Computed values

With r2SCAN+rVV10, we obtain for C2H4(ads) on TiN(111) with oxygen termination (1 ML, next nitrogen sites) and an H:O ratio of 1:3 in the terminating layer, H being bound to O (adsorbed as the whole molecule, 1.08 per square nanometre) (remark: an idealized termination) a closest nonbonded contact between adsorbate C and surface H of 2.23 angstrom, a maximum adsorption-induced C–C bond length change of 0.005 angstrom and a maximum change in C–H bond length upon adsorption of 0.002 angstrom.
With RPBE, we obtain for a single Ir adatom on a 1.5% biaxially compressed Ir(111) surface (remark: not checked against measurements) a lowest hopping diffusion barrier of 0.319 eV.
With rev-vdW-DF2, we obtain for a parallel bilayer of SnSe2 in AbC CaB stacking (sites labeled bottom to top, uppercase for anions and lowercase for cations) (remark: not checked against measurements; sensitive to the choice of valence shells) a total energy referenced to the AbC AbC stacking order of 101.40 meV per unit cell and a vertical separation between the closest atomic planes of neighboring layers of 3.740 angstrom.
Calculations on an O atom (bonded to 1 In and 2 Ga at 1.86 to 2.17 Å) in amorphous InGaZnO4 of low density (5.24 g/cm³) (defect-free, quenched sample 8) with r2SCAN meta-GGA (remark: such values missed their lab check; a learned potential made the glass) yield a ¹⁷O quadrupole coupling constant (C_Q) of 5.56 MHz and an asymmetry parameter of the nuclear quadrupole interaction of 0.21.
Calculations on one Kr atom in amorphous Si4O5N2 (at one cell's bottleneck, in a ring of 6 Si, 3 N and 3 O atoms, centred 1.98 Å from the nearest atom of the undisturbed glass, closest contact Kr to O 2.69 Å) with r2SCAN+rVV10 (remark: not checked against measurements; a learned potential made the glass) yield a permeation energy barrier ΔE_perm (top of the easiest pathway through the glass, with the free gas as zero) of 2.52 eV, an overall diffusion barrier along the optimal minimum-energy path (MEP) through the glass, referenced to the lowest-energy site of 2.81 eV and a ZPE correction to the permeation barrier of 0.02 eV.
Calculations on the aqueous cleavage of the Si-H bond of Si(OSiH3)3-H (a cluster model of silicon's native oxide) by two HF (reactants plus 3 explicit H2O, preformed etchant complex conc. 1 M, associative mechanism) with r2SCAN-D4/SMD//B3LYP-D4 (remark: this method missed its lab check) yield a Gibbs free energy barrier at 25 °C (largest rise from the reactants or any preceding minimum) of 74.9 kJ/mol and a log10 of the reaction rate per bond in 1/s from the Eyring equation at 25 °C with the preassociated etchant complex at 1 M of -0.3.
With PBE0-D3(BJ)//ωB97X-D3(BJ), we obtain for the gas-phase dissociative ionization e⁻ + HfF2(NMe2)2 → HfF(NMe2)2⁺ + F + 2 e⁻ (remark: not checked against measurements) a thermochemical threshold E_th(0 K) of 12.76 eV.
With r2SCAN on r2SCAN+rVV10 geometries, we obtain for reacted Zr(NMe2)4 (turned into C8H25N4Zr (with H from the slab, on O)) on SiO2(0001) (α-quartz, 9.7 geminal silanols/nm²) (0.70 nm⁻² coverage) (remark: other products may be lower) a ΔE_vac relative to the adsorbate-free surface of -0.43 eV.
Calculations on interstitial Cl in amorphous In-Ga-Zn-O with an In:Ga:Zn atomic ratio of 1:1:2 (at a site where it relaxes in charge state -1 to a chloride ion with one Cl–Ga bond of 2.61 Å and two Cl–In bonds of 2.62 and 2.70 Å, Fermi level at the CBM, relative to ½Cl2) with DD-PBE0 (remark: a learned potential made the glass; not checked against measurements; one site in one model) yield an energy of formation for charge state -1 of -1.42 eV.
Calculations on e + SnH2(C2H3) → SnH2⁻ + C2H3 (dissociative attachment, gas phase) with ωB97M-V//ωB97X-D3(BJ) (remark: not checked against measurements) yield a thermochemical threshold E_th(0 K) of 0.93 eV.
With HSE06 at r2SCAN's lattice, we obtain for the complex formed by aluminum replacing gallium and the hydrogen interstitial (Al_Ga–H_i) in GaN (charge -1, Cs symmetry, local vibrational mode: the 3rd highest of 6) a harmonic wavenumber ν̃ of 1280 cm⁻¹.
Calculations on C-doped rutile TiO2 (1 C replacing Ti in 8 formula units) (stress-free, space group Cm) with DD-PBE0 on r2SCAN+rVV10 geometries (remark: not checked against measurements) yield a calculated band gap of 3.60 eV.
With RPBE//r2SCAN+rVV10, we obtain for the reaction F* + H* → HF(g) (recombinative desorption) at two neighbouring atoms of a step's edge (C-F and C-H) on otherwise H-covered 4H-SiC(0001) with bilayer steps (2.62 nm² cell) (remark: r2SCAN+rVV10 missed its lab check on barriers; a higher saddle may lie on the way; a spin crossing wasn't calculated; its electronic state is in doubt; other bonds change too; the surface rearranged as it relaxed) a reverse activation energy from the adsorbed products of 0.71 eV.
With rev-vdW-DF2, we obtain for MoO2F2* + AlH2* → AlH2F* + MoO2F* on Mo(110) (remark: this method missed its lab check; a lower path, on which other bonds change too, may exist) an activation energy E_a (reference: reactants adsorbed separately) of 0.51 eV.
Calculations on the step along [010] on the (100) surface of Rh [Fm-3m] (unreconstructed, one layer high, from the vicinal (701) surface with terraces 13.2 Å wide) with RPBE on rescaled PBEsol geometries (remark: the same calculation in r2SCAN+rVV10 missed its lab check) yield a step formation energy E_step per unit cell along the step of 351 meV and a formation energy per unit length of step edge of 91.2 meV/Å.
With r2SCAN meta-GGA, we obtain for an O atom (bonded to 2 In and 1 Ga at 1.82 to 2.10 Å) in a-InGaO (In:Ga = 2:1) (melt-quench model no. 1, without defects) (remark: such values missed their lab check; a learned potential made the glass) a ¹⁷O quadrupole coupling constant (C_Q) of 4.06 MHz and an asymmetry parameter of the nuclear quadrupole interaction of 0.16.